Computed values

LDA gives ZrNiSi2 (Pmn2_1, orthorhombic) (+1.5% [001] uniaxial strain) a density of states within about 0.2 eV of the Fermi level of 0.317 states/eV per atom.